DFT results

We ran r2SCAN on Sc8IrIn2 (#71) and found that its DOS at EF with SOC is 0.67 per eV per atom.
When Sc6CrTe2 (#189) is calculated with r2SCAN, the ρλ along the worst axis is 59.4 ×10⁻¹⁶ Ω m².